Simulation summary

Task: estimate the DFT (PBEsol) result for tetragonal La4Pt6ZnHgSn8 (space group I-42m) (remark: doubtful: the cell and its end members may not have kept one structure).
Answer: energy of mixing from La2Pt3ZnSn4 and La2Pt3HgSn4 in the P-4m2 structure -2.015 meV/atom

Task: estimate the hybrid DFT (HSE06) result for a (100)-oriented surface of monoclinic Cu2HfS3 (space group P2_1/m) (6.0 Å film).
Answer: surface energy 0.3 J/m2

Q: What does SG4 give for tetragonal HfTaC2 (space group P4/nmm) (remark: doubtful: it includes the strain energy of another functional's geometry)?
A: The formation energy is -0.9 eV/atom.

Q: What does BEEF-vdW give for a (100) surface slab of V6Mo (about 9 Å thick ({332} on the underlying cubic axes), with Ta for the outermost V)?
A: The density of states within about 0.2 eV of the Fermi level is 1.335 states/eV per atom.